Simulation summary

- gas-phase ion-pair formation e⁻ + Zr(OMe)4(CO) → Zr(OMe)4⁻ + CO⁺ + e⁻: ωB97M-V//ωB97X-D3(BJ) (remark: not checked against measurements) thermochemical onset at 0 K 14.84 eV
- Ni(CO)3⁻ formation from gaseous Ni(CO)3(PH3) by electron-induced dipolar dissociation with loss of PH3⁺: B2GP-PLYP-D3(BJ)//ωB97X-D3(BJ) (remark: not checked against measurements; spin-contaminated) thermochemical onset at 0 K 10.28 eV
- gas-phase ion-pair formation e⁻ + TeH(iPr) → Te(iPr)⁺ + H⁻ + e⁻: r²SCAN-D4//ωB97X-D3(BJ) (remark: not checked against measurements) thermochemical onset at 0 K 10.02 eV
- the gas-phase dissociative electron attachment e⁻ + CoCl2(OH2) → CoCl2⁻ + H2O: PBE0-D3(BJ)//ωB97X-D3(BJ) (remark: not checked against measurements) thermochemical onset at 0 K -1.73 eV
- gas-phase dissociative electron attachment e⁻ + SiCpH → SiH + Cp⁻: B2GP-PLYP-D3(BJ)//ωB97X-D3(BJ) (remark: not checked against measurements) thermochemical onset at 0 K 1.29 eV
- gas-phase dissociative electron attachment e⁻ + SnMe(OH)3 → SnMe(OH)2⁻ + OH: B2GP-PLYP-D3(BJ)//ωB97X-D3(BJ) (remark: not checked against measurements) thermochemical onset at 0 K 1.61 eV
- dissociative electron attachment to gas-phase ZnBr2 yielding ZnBr⁻ + Br: PBE0-D3(BJ)//ωB97X-D3(BJ) (remark: not checked against measurements) thermochemical onset at 0 K 1.65 eV
- gas-phase dissociative electron attachment e⁻ + GeH3(NEtMe) → GeH3 + NEtMe⁻: ωB97M-V//ωB97X-D3(BJ) (remark: not checked against measurements) thermochemical onset at 0 K 2.37 eV
- the gas-phase ion-pair formation e⁻ + NbO(NH2) → Nb(NH2)⁺ + O⁻ + e⁻: r²SCAN-D4//ωB97X-D3(BJ) (remark: not checked against measurements) thermochemical onset at 0 K 12.58 eV
- the gas-phase dissociative electron attachment e⁻ + C2F5CH=CH2 → CH2CHCF2CF2 + F⁻, parent molecule: 3,3,4,4,4-pentafluoro-1-butene: r²SCAN-D4//ωB97X-D3(BJ) (remark: not checked against measurements) thermochemical onset at 0 K 1.92 eV
- electron-attachment-induced fragmentation of gaseous Ga(CF3) into CF3⁻ and a neutral gallium atom: PBE0-D3(BJ)//ωB97X-D3(BJ) (remark: not checked against measurements) thermochemical onset at 0 K 1.13 eV
- dissociative electron attachment to gas-phase Co(SiH3)(CO)2 forming SiH3⁻ and Co(CO)2: ωB97M-V//ωB97X-D3(BJ) (remark: not checked against measurements; the double hybrid and the other functionals disagree; a ground state's spin is unsure) thermochemical onset at 0 K 0.54 eV
- the gas-phase dissociative electron attachment e⁻ + SnMe3(NHtBu) → SnMe3⁻ + NHtBu: r²SCAN-D4//ωB97X-D3(BJ) (remark: not checked against measurements) thermochemical onset at 0 K 1.27 eV
- gas-phase ion-pair formation e⁻ + FeCp(SiH3)(CO) → Fe(SiH3)(CO)⁺ + Cp⁻ + e⁻: B2GP-PLYP-D3(BJ)//ωB97X-D3(BJ) (remark: not checked against measurements; spin-contaminated; a ground state's spin is unsure) thermochemical onset at 0 K 9.30 eV
- SeO2⁺ + OH + 2e⁻ channel in electron ionization of gas-phase SeO2(OH): CCSD(T)//ωB97X-D3(BJ) (remark: not checked against measurements) thermochemical onset at 0 K 12.67 eV
- the gas-phase ion-pair formation e⁻ + HfCp(NMe2)3 → HfCp(NMe2)2⁺ + NMe2⁻ + e⁻: B2GP-PLYP-D3(BJ)//ωB97X-D3(BJ) (remark: not checked against measurements) thermochemical onset at 0 K 8.69 eV